Computed values

Q: What does r2SCAN give for Zn4Se3S (space group R3m)?
A: The thermal pressure at 300 K (a) is 1.6 MPa/K, the thermal pressure at 300 K (b) is 1.6 MPa/K and the thermal pressure at 300 K (c) is 1.6 MPa/K.

Task: estimate the r²SCAN+U+rVV10 and HSE06 result for RbCoCl3 (space group P63/mmc).
Answer: highest polar longitudinal frequency 286 cm-1